Calculated properties

* Fr2TlAlF6 (Fm-3m), (110) face, 9.6 Å film: r2SCAN+D3(BJ) VBM depth below vacuum 6.83 eV
* NaScGe2O6 pyroxene, (001) face, 8.0 Å film: r²SCAN VBM depth below vacuum 6.08 eV
* Ge2STe (P21/m), (110) face, 6.6 Å film: HSE06 VBM depth below vacuum 5.43 eV
* CsLaTe2 (R-3m), (11-20) surface, 11.7 Å film: HSE06 VBM depth below vacuum 4.48 eV
* InB2P2As (P3m1), (11-20) surface, 5.2 Å film: PBEsol VBM depth below vacuum 4.40 eV
* BeTlSbCl6 (P3), sheet, 2 layers: LDA (remark: doubtful) VBM depth below vacuum 3.59 eV
* SrHOBr (P63mc), (11-20) face, 4.1 Å film: WC VBM depth below vacuum 5.83 eV
* Ca2PF (Pmmn), (010) face, 8.5 Å film: HSE06 VBM depth below vacuum 2.38 eV
* KHgSe, (001)-oriented slab, about 7 Å thick (on the ordered crystal's own axes), with Rb for the outermost K: PBEsol VBM depth below vacuum 2.90 eV
* InAlO3 (R3c), (11-20) face, 10.3 Å film: PBEsol VBM depth below vacuum 6.65 eV
* LaPTe, (010)-oriented slab, about 8 Å thick (on the ordered crystal's own axes), with S for the outermost Te: HISS+SOC VBM depth below vacuum 4.20 eV
* Mg2ZnO3 (Cmmm), (010) face, 12.7 Å film: r²SCAN VBM depth below vacuum 4.52 eV